First-principles data

1. tetragonal La₃Zn₂Ga [P4/mmm, no. 123]: r²SCAN Vzz(Zn) 0.28 ×10²¹ V/m², electric field gradient asymmetry η at the zinc nucleus 0.00, absolute value of the nuclear quadrupole coupling constant of zinc 0.831 MHz, highest NQR transition frequency for Zn 0.249 MHz, Vzz(Ga) -3.80 ×10²¹ V/m², electric field gradient asymmetry η at the gallium nucleus 0.00
2. Cu2CdSiTeS3 [Cm]: r²SCAN Vzz(Si) -0.28 ×10²¹ V/m², electric field gradient asymmetry η at the silicon nucleus 0.67, Vzz(Te) 37.4 ×10²¹ V/m², electric field gradient asymmetry η at the tellurium nucleus 0.51
3. monoclinic KMoBr₆ [C2/c, no. 15]: r2SCAN+U+rVV10 Vzz(K) -0.23 ×10²¹ V/m², electric field gradient asymmetry η at the potassium nucleus 0.55, absolute value of the nuclear quadrupole coupling constant of potassium 0.333 MHz, highest NQR transition frequency for K 0.175 MHz, Vzz(Mo) 7.99 ×10²¹ V/m², electric field gradient asymmetry η at the molybdenum nucleus 0.98
4. tetragonal TiNi₁₄Si [P4/mmm, no. 123]: r²SCAN Vzz(Ti) -1.44 ×10²¹ V/m², electric field gradient asymmetry η at the titanium nucleus 0.00, absolute value of the nuclear quadrupole coupling constant of titanium 8.62 MHz, highest NQR transition frequency for Ti 1.85 MHz, Vzz(Si) -0.29 ×10²¹ V/m², electric field gradient asymmetry η at the silicon nucleus 0.00